Computed values

- gaseous Mo(NCMe)2, name: bis(acetonitrile)molybdenum: G0W0@ωB97X-D3(BJ)//ωB97X-D3(BJ) (remark: not checked against measurements) IE of occupied level 1, numbered from the top with degenerate levels merged 7.7 eV, IE of occupied level 2, numbered from the top with degenerate levels merged 7.9 eV, IE of occupied level 3, numbered from the top with degenerate levels merged 8.0 eV, IE of occupied level 4, numbered from the top with degenerate levels merged 8.2 eV, IE of occupied level 5, numbered from the top with degenerate levels merged 8.3 eV, IE of occupied level 6, numbered from the top with degenerate levels merged 8.7 eV